formula	symmetry	system	functional	substitutional energy [eV]
Ga8PAs5Sb2	#25	arsenic-site germanium (GeAs) (site 2 of 3), 1/10 substitution	PET-OMAD-S (machine-learned potential)	0.9